We ran r2SCAN+rVV10 on Na$_{5}$InC$_{12}$(BH$_{4}$)$_{2}$ (P2$_{1}$/m) and found that its ρ is 2.07 g/cm³, its ΔE vs. competing phases is 47 meV atom⁻¹, its cohesive energy is 4.87 eV/atom and its DOS at the Fermi level is 0.14 per eV per atom.

We ran r2SCAN+rVV10 on MnIn4ON4 (Cmc21) and found that its ρ is 6.49 g/cm³, its ΔE vs. competing phases is 65 meV atom⁻¹ and its cohesive energy is 4.08 eV/atom.

When KNbTeO$_{6}$ (Ima2) is calculated with r2SCAN, the E$_{form}$ is -2.06 eV/atom.

We ran r2SCAN on O3-NaScO2 (R-3m) and found that its E$_{form}$ is -3.11 eV/atom.